DFT results

[DFT-r2SCAN] LiLa2MnSe5 in Cmc2_1: 5d orbital population per La atom (occupied states) = 1.8, 4f orbital population per La atom (occupied states) = 0.2, occupied La 4f band centre relative to the VBM = -1.57 eV, 3d orbital population per Mn atom (occupied states) = 5.3, occupied Mn 3d band centre relative to the VBM = -3.04 eV, 4p orbital population per Se atom (occupied states) = 4.7
[DFT-r2SCAN] Mg4Au2In5 in P2/m: CIELAB lightness L* = 93, redness (a*) = 1, CIE b* = 1, C* (CIELAB color) = 2
[DFT-r2SCAN] SrMgAg in Pnma: atomic volume = 27.8 Å^3/atom
[DFT-r2SCAN] Hf6NiTe2 in P-62m: 5p orbital population per Te atom (occupied states) = 4.1, Te 5p-band center vs. EF (occupied states) = -5.56 eV
[DFT-r2SCAN] LaP5O14 in P1: energy separation between the two highest valence bands = 0.03 eV
[r2SCAN+rVV10] Ca3PbSe4 in Cmmm: energy above hull (E_hull) = 19 meV/atom, cohesive energy per atom = 4.47 eV/atom, ρ = 4.99 g cm⁻³, E_form (SOC) = -1.870 eV/atom
[DFT-r2SCAN] V3GaN in Pm-3m: interband contribution to ε2 at 3 eV = 17, interband contribution to ε2 at 5 eV = 9.2
[DFT-r2SCAN] CuPd2S4 in Fd-3m: ΔHf = -0.32 eV/atom
[DFT-r2SCAN] Ti4ZnGeC2 in P-6m2: ρλ figure of merit along the worst transport axis = 61.3 ×10⁻¹⁶ Ω m²
[DFT-r2SCAN] Mg4MnNb3N8 in R-3m: volume magnetization μ0M = 0.30 T, spin polarization P at the Fermi energy = 37 %
[DFT-HSE06] Cs2BeHfS4 in Fddd: calculated energy band gap = 3.89 eV
[DFT-r2SCAN] Ba2MgIr4Si4 in Cmcm: Re(ε) at 633 nm = 4.6, imaginary part of the dielectric function at 633 nm = 15
[r2SCAN+SOC] K2Na2HgP2 in R-3m: spin splitting ΔEVB = 0.00 meV, valence-band spin-splitting coefficient α = 0.00 eV Å, conduction-band spin splitting Δc = 0.00 meV, k-linear conduction-band spin-splitting coefficient = 0.00 eV Å
[DFT-r2SCAN] Sc2Rh5B4 in Fmmm: ρλ figure of merit along the worst transport axis = 27.1 ×10⁻¹⁶ Ω m²
[DFT-r2SCAN] CeCdPN in R-3m: ΔHf = -1.05 eV/atom
[r2SCAN+U+rVV10] K2MnSnI6 in R-3: VB1–VB2 splitting in the spin channel of the VBM = 0.12 eV
[DFT-r2SCAN] La3ZnGa3Ge2 in P-62m: reflectance (λ = 450 nm) = 59 %, reflectance (λ = 550 nm) = 63 %, reflectance (λ = 633 nm) = 57 %, reflectance (λ = 650 nm) = 56 %
[DFT-r2SCAN] BaCdOS in P6_3mc: C11 = 93.3 GPa, C12 = 49.6 GPa, C13 = 40.9 GPa, C33 = 66.3 GPa, C44 = 24.7 GPa
[DFT-r2SCAN] ErCu2Ge2 in I4/mmm: Vzz(Cu) = -0.85 ×10²¹ V/m², (Vxx − Vyy)/Vzz at the Cu site = 0.00, Cu NQCC (absolute value) = 4.52 MHz, maximum copper nuclear quadrupole resonance (NQR) frequency = 2.26 MHz, Vzz(Ge) = 5.29 ×10²¹ V/m², (Vxx − Vyy)/Vzz at the Ge site = 0.00
[DFT-r2SCAN] Rb2Sc2As2O in I4/mmm: r2SCAN band gap without spin-orbit coupling = 0.23 eV
[r2SCAN+rVV10] ordered SiSe1.5S0.5 in Cm: C44 = 1.0 GPa, C55 = 2.5 GPa, C66 = 5.9 GPa, C15 = -3.5 GPa, C25 = 2.4 GPa, C35 = 2.9 GPa
[DFT-r2SCAN] Ti2PdN in R3m: interband contribution to ε2 at 0.5 eV = 65, interband contribution to ε2 at 0.75 eV = 54, interband contribution to ε2 at 1 eV = 49, interband contribution to ε2 at 1.25 eV = 36, interband contribution to ε2 at 1.5 eV = 20, interband contribution to ε2 at 2 eV = 23
[r2SCAN+rVV10 shifted to the HSE06 gap] Rb3K3Se4S2 in P-62m: refractive index perpendicular to the c axis at 589 nm = 1.81, refractive index nc at 589 nm = 2.16
[r2SCAN+U] MnSb2O6Te in C2/c: magnitude of the Mn spin magnetic moment with spin-orbit coupling = 4.11 μB
[DFT-r2SCAN] Y2MgIr5B2 in P4/mbm: reflectance (λ = 450 nm) = 51 %, reflectance (λ = 550 nm) = 53 %, reflectance (λ = 633 nm) = 51 %, reflectance (λ = 650 nm) = 52 %
[DFT-r2SCAN] Sr3Ni2Si3 in Cmcm: electronic DOS at the Fermi energy = 0.59 per eV per atom
[DFT-r2SCAN] Mg2Zr2Pt3 in R3m: spectral width of the hyperbolic regime = 0.00 eV, average interband ε₂ between 800 and 2500 nm = 48
[r2SCAN+rVV10] MgBi2 in Cmcm: interband contribution to ε2 at 0.5 eV = 50, interband contribution to ε2 at 0.75 eV = 45, interband contribution to ε2 at 1 eV = 45, interband contribution to ε2 at 1.25 eV = 40, interband contribution to ε2 at 1.5 eV = 35, interband contribution to ε2 at 2 eV = 21
[r2SCAN+rVV10] Rb2Hg2PuTe4 in C2/m: mean Bader atomic volume of rubidium = 30.1 Å3, mean Bader atomic volume of mercury = 27.5 Å3, mean Bader atomic volume of plutonium = 23.9 Å3, mean Bader atomic volume of tellurium = 45.6 Å3
[r2SCAN shifted to the HSE06 gap] MnAlSi in I4mm: refractive index perpendicular to the c axis at 589 nm = 4.27, refractive index nc at 589 nm = 4.35
[r2SCAN+rVV10] HfTi2Te4 in C2/m: mean Bader atomic volume of hafnium = 15.6 Å3, mean Bader atomic volume of titanium = 12.1 Å3, mean Bader atomic volume of tellurium = 34.6 Å3
[DFT-r2SCAN] Mg2Hf3Pt3 in P6_3/mcm: orbital-resolved DOS at EF for Hf 5d (eV⁻¹ per Hf atom) = 0.79, orbital-resolved DOS at EF for Pt 5d (eV⁻¹ per Pt atom) = 0.15